orthorhombic LaScO₃ [No. 62] | r2SCAN (on a learned potential's structures, which DFT didn't relax again where its forces were small, with any size correction from that potential's own relaxations) | Em (Cu_i, lowest-barrier path): 0.407 eV